Calculated properties

Calculations on the gas-phase reaction Hacac → CH3C(O)CHC(CH2)OH + H (Hacac: acetylacetone (enol)) with a collision-limit estimate on r2SCAN-D4//PBE0-D3(BJ) with Lindemann falloff (remark: not checked against measurements) yield a log10 of the upper-bound first-order rate constant (s⁻¹) at 300 °C under 100 Pa of N2 of -16.6.
Calculations on the surface reaction Nb(CH3)2* + H* → Nb(CH3)* + CH4* on the Si-terminated NbSi2(10-12) surface with RPBE//rev-vdW-DF2 (remark: a bond is so stretched that an adsorbate may be little more than its pieces; the surface itself rearranges; the saddle is only one stage's, and another may be higher; the path may not begin at the reactant's pose; DFT didn't follow the whole path) yield an E_act vs. separately adsorbed reactants of 0.97 eV.